Calculated properties

## titanium(III) nitride in Fm-3m, decohesion at a (100) layer of niobium atoms substituting for titanium, 2.79 Nb/nm² (1 per 4 in-plane primitive cells), charge-neutral cell, cleaved between planes 2.12 Å apart, Ti and N in the outermost layer of both faces
RPBE on rescaled r2SCAN geometries results
remark: not checked against measurements
change in relaxed work of separation per Nb atom (bulk-to-surface segregation energy, negative if embrittling): -0.20 eV
relative change in relaxed work of separation with respect to the pure crystal: -4.2 %
energy per unit cross-sectional area to cleave into two relaxed surfaces: 1.959 J/m^2